SnPdScLi (110) surface (space group F-43m), 6.8 Å film
functional: r2SCAN meta-GGA
γ_surf: 1.18 J/m^2